| formula | system | method | remark | result |
|---|---|---|---|---|
| clean Co(0001) | ordered monolayer of the alkyne C14H26 (R-C≡CH → RCC* + ½ H2, R = dodecyl) | optB88-vdW on rev-vdW-DF2 geometries | this kind of calculation missed its lab check | packing density with the lowest energy per molecule among 3.81, 4.76 and 5.44 4.76 molecules/nm² |
| clean W(110) | ordered monolayer of the thiol C6H6S (R-SH → RS* + ½ H2, R = phenyl) | BEEF-vdW on rev-vdW-DF2 geometries | this kind of calculation missed its lab check | packing density with the lowest energy per molecule among 3.54, 4.04 and 4.72 4.04 molecules/nm² |
| bare monoclinic HfO2(-111) substrate | ordered monolayer of the carboxylic acid C19H38O2 (R-COOH → RCOO* + H*, R = octadecyl, H* on a surface anion) | optB88-vdW on rev-vdW-DF2 geometries | this kind of calculation missed its lab check | energetically most favourable coverage on a per-molecule basis, of 2.29 and 4.58 2.29 molecules/nm² |
| α-cristobalite SiO2(101) with 4.9 single silanols per nm² | ordered monolayer of the silanetriol C11H26O4Si (O-H* + R-Si(OH)3 → O-Si(OH)2R* + H2O, R = 11-hydroxyundecyl) | r2SCAN+rVV10 on rev-vdW-DF2 geometries | this kind of calculation missed its lab check; the silanes aren't cross-linked | energetically most favourable coverage on a per-molecule basis, of 2.45 and 4.9 4.90 molecules/nm² |
| unmodified Cu2O (111) surface | ordered monolayer of the thiol C12H10S (R-SH → RS* + H*, R = biphenyl-4-yl, H* on a surface anion) | optB88-vdW on rev-vdW-DF2 geometries | this kind of calculation missed its lab check; a non-stoichiometric surface may be more stable; at one density or more, the molecules pull a cation off the surface, and may etch it; at one density or more, includes a rearrangement of the surface | energetically most favourable coverage on a per-molecule basis, of 3.23 and 4.84 3.23 molecules/nm² |
| clean Au(111) | ordered monolayer of the thiol C10H5F17S (R-SH → RS* + ½ H2, R = 1H,1H,2H,2H-perfluorodecyl) | BEEF-vdW on rev-vdW-DF2 geometries | this kind of calculation missed its lab check; without the metal adatoms that real thiolates bind; without the herringbone reconstruction | packing density with the lowest energy per molecule among 2.29, 2.75 and 3.43 3.43 molecules/nm² |
| clean Cu(100) | ordered monolayer of the carboxylic acid C5H10O2 (R-COOH → RCOO* + ½ H2, R = butyl) | rev-vdW-DF2 | this kind of calculation missed its lab check | packing density with the lowest energy per molecule among 3.94, 4.51 and 5.26 5.26 molecules/nm² |
| unmodified TiN (100) surface | ordered monolayer of the carboxylic acid C7H6O2 (R-COOH → RCOO* + ½ H2, R = phenyl) | optB88-vdW on rev-vdW-DF2 geometries | this kind of calculation missed its lab check | packing density with the lowest energy per molecule among 3.2, 3.74 and 4.48 4.48 molecules/nm² |